When KCaI3 (Cmcm) is calculated with r²SCAN, the highest zone-centre vibration of the computed cell is 189.9 cm⁻¹.
We ran r²SCAN on BaMgSeS (Pmm2, #25) and found that its highest zone-centre vibration of the computed cell is 321.1 cm⁻¹ and its energy of mixing from BaMgS2 and BaMgSe2 in the Pmmn structure is 15.42 meV/atom.
When Cd3In3P3Se2S (Cm, #8) is calculated with HSE, the highest zone-centre vibration of the computed cell is 344.3 cm⁻¹ and the energy of mixing from CdInPS and CdInPSe in the R3m structure is 0.083 meV/atom.
When CsScTe2 (C2/c) is calculated with r²SCAN, the highest zone-centre vibration of the computed cell is 313.4 cm⁻¹.
We ran PET-MAD-S 1.6 (machine-learned potential) on LiScPt (P21/m, #11) and found that its highest zone-centre vibration of the computed cell is 492.3 cm⁻¹.
We ran PET-MAD-S 1.6 (machine-learned potential) on BeZnSe2 (I-42d, #122) and found that its highest zone-centre vibration of the computed cell is 515.5 cm⁻¹.
We ran r²SCAN+rVV10 on Sn6SiS4O4 (F-43m, #216) and found that its highest zone-centre vibration of the computed cell is 786.5 cm⁻¹.
When Cs2MgICl3 (Immm) is calculated with PBEsol+D3(BJ), the highest zone-centre vibration of the computed cell is 289.2 cm⁻¹.
When Hg2AuCu (P4/mmm, #123) is calculated with MACE-MPA-0 (machine-learned potential), the highest zone-centre vibration of the computed cell is 136.4 cm⁻¹.
When CaAs2O6 (P-31m, #162) is calculated with GGA-PBEsol, the highest zone-centre vibration of the computed cell is 728.5 cm⁻¹.
When SrSc2S2Se2 (Cccm, #66) is calculated with PET-OMAD-S (machine-learned potential), the highest zone-centre vibration of the computed cell is 374.2 cm⁻¹.
We ran GGA-PBEsol on K2BaMnBr6 (P-3m1, #164) and found that its highest zone-centre vibration of the computed cell is 186.7 cm⁻¹ and its largest spin moment on one atom is 4.468 μB.
When ordered Al0.75Ga0.25P (Amm2, #38) is calculated with GGA-PBEsol, the highest zone-centre vibration of the computed cell is 457.1 cm⁻¹ and the energy of mixing from AlP and GaP in the P42/mnm structure is 3.327 meV/atom.